Crystal & Space group & System & Method & Remark & Result & measured \\
\hline
tantalum palladium nickel germanide (TaPdNi₂Ge₂) & P4mm & - & PBEsol+SOC & - & net spin moment 0.04 Bohr magnetons per atom & - \\
γ-TeO₂ & - & [010], [001] shear strain component = +4.5% & DFT-r2SCAN & - & ε_s 15.5 & unstrained TeO2 (P41212): static permittivity = 23.4 (single crystal, 298 K) \\
ordered Sr₀.₅Ca₀.₅Sc₂O₄ & F4̄3m & - & DFT (LDA) & - & calculated energy gap 3.53 eV & - \\
HfZrTi2Ni4Ge4 & Pm & - & DFT-PBEsol & - & cell volume per atom 15.5 Å³ per atom & - \\
Mg₂PH & R3̄m & - & DFT-HSE06 & - & calculated energy gap 2.69 eV & - \\
ordered BaMg₁.₅Zn₀.₅ & R3̄m & - & DFT-HSE06 & - & bulk modulus 23 GPa & - \\
MgCu4Tl & F-43m & - & DFT-PBEsol & without LO-TO splitting & ω_max(Γ) 298 1/cm & - \\
ordered CuS₀.₅Te₀.₅ & P4̄m2 & - & DFT (LDA) & doubtful: it includes the strain energy of another functional's geometry & formation enthalpy -0.17 eV atom⁻¹ & - \\